First-principles data

Calculations on H2O* + I* → HI* + OH* on RhAl(110) (Al/Rh termination) with optB88-vdW//rev-vdW-DF2 (remark: the same calculation in rev-vdW-DF2 missed its lab check) yield an Ea relative to separately adsorbed reactants of 1.22 eV.